compound  symmetry  system  method  remark  isotropic ⁸⁷Sr hyperfine coupling a [MHz]  axial ⁸⁷Sr hyperfine coupling b (A∥ = a + 2b) [MHz]
monoclinic ZrO2  P2_1/c, #14  Sr_Zr, charge -1, spin 1/2, about C1 symmetry, nucleus: Sr with 7 O at 2.29 to 2.49 Å, part of the defect, 2.38 Å from the atom with the most spin  r²SCAN on HSE06 geometries  this charge is never the stable one; the isotropic part lacks core polarization  -21.8  -5.51